At the HSE06 on r2SCAN+rVV10 geometries level, a free-standing (101) film of 8 cation layers cut from polar orthorhombic (Pca21) HfO2 (polar axis c, with 1 × (F⁻ added on the positive face and H⁺ added on the negative face) per 36 Å² cell) (remark: this method missed its lab check; sensitive to the arrangement of H; the k-mesh can miss a band edge) shows an ionisation energy (from the bulk band edge, polarization's positive face) of 7.80 eV and an ionisation energy (from the bulk band edge, polarization's negative face) of 6.81 eV.
According to HSE06 on r2SCAN+rVV10 geometries, a free-standing ZrO2 slab (parent phase: polar orthorhombic Pca21, orientation: (011), cation layers: 7) (polar axis along c, clean surfaces) (remark: this method missed its lab check; it may have no barrier to the lower form; only metastable; the k-mesh can miss a band edge) has an ionisation energy (from the bulk band edge, polarization's positive face) of 6.05 eV and an ionisation energy (from the bulk band edge, polarization's negative face) of 7.83 eV.
According to one-shot HSE06 on r2SCAN+rVV10 orbitals and geometries, a substrate-free Hf0.5Zr0.5O2 film 5 cation layers thick, cut parallel to the (001) plane of the tetragonal P42/nmc crystal (indexing cell: 3.6 × 3.6 × 5.2 Å, cation order: alternating Hf/Zr planes, adsorbates: none) (remark: this method missed its lab check; the k-mesh can miss a band edge) has an ionisation energy (from the bulk band edge, mean of both faces) of 8.91 eV.